Calculated properties

crystal; space group; system; observed; method; energy of formation [eV per atom]
Ge5Se4S; C2/m; -; -; DFT (r2SCAN); -0.1
LaIr2Al9; I41/amd; -; -; DFT (r2SCAN); -0.6
Zr16BC15; Im-3m; no spin; -; DFT (r2SCAN); -1.0
Ag2GaAlO4; P-3m1; -; -; hybrid DFT (HSE06); -1.6
Cs4PrSc3P8S28; C2; -; -; HSEsol; -1.0
Ba(N3)2; P21/m; -; formation enthalpy = -0.033 eV/atom (monoclinic, 298 K); DFT (r2SCAN); -0.2
SrZrN2; R-3m; -; -; DFT (r2SCAN); -1.6
YZn8In7Al8O32; C2/m; -; -; r2SCANh; -2.4
Zn8GaAl15O32; R-3m; -; -; r2SCANh; -2.9
Hg16Be16OTe31; C2; -; -; HSEsol; -0.4
PbY2Te4; C2/m; -; -; r2SCAN+rVV10; -1.3
La4Pt2Bi; I-42d; -; -; DFT (r2SCAN); -1.1